First-principles data

Formula & System & Theory & Remark & log10 of the reaction efficiency k/k$_{coll}$ at 100 °C in the high-pressure limit & log10 of the reaction efficiency k/k$_{coll}$ at 200 °C in the high-pressure limit & log10 of the reaction efficiency k/k$_{coll}$ at 300 °C in the high-pressure limit & log10 of the reaction efficiency k/k$_{coll}$ at 400 °C in the high-pressure limit \\
\hline
gas-phase reaction MoH2Cp2 + SiH3NHSiH3 → MoH(N(SiH3)2)Cp2 + H2 & second reactant: a molecular model of an imide bridge; surface modeled: silicon nitride & transition-state theory with Eckart tunneling on ωB97M-V//ωB97X-D3(BJ) & not checked against measurements & -37.6 & -30.8 & -26.4 & -23.2 \\